Simulation summary

- O vacancy with added N near the amorphous Al₂O₃/amorphous InGa₃Zn₂O₈ interface, 0.3 Å into the a-InGa₃Zn₂O₈ from interface 1: HISS (remark: one site in one model; the glass itself may hold the carrier; the same calculation in HSE06 missed its lab check) E(0/-1) − E_V, with E_V of amorphous InGa₃Zn₂O₈ 3.19 eV
- O vacancy with added N near the amorphous HfO₂/amorphous InGa₃Zn₂O₈ interface, 0.2 Å into the a-HfO₂ from interface 1: TASK (remark: one site in one model; one charge is only metastable; the glass itself may hold the carrier; includes a wider rearrangement of the stack; its depth differs with its charge; the same calculation in HSE06 missed its lab check) E(+2/+1) − E_V, with E_V of amorphous InGa₃Zn₂O₈ 2.73 eV